Simulation summary

Cu1 Ni1 Pd4 Sn2 (Pmmm) | HISS | density of states within about 0.2 eV of the Fermi energy: 0.293 states/eV per atom | GH: 53.13 GPa | polycrystalline Young's modulus (Hill): 143.3 GPa | Poisson's ratio (Hill): 0.349 | longitudinal wave speed cL in a polycrystal: 4.591 km s⁻¹ | polycrystalline shear wave velocity: 2.213 km s⁻¹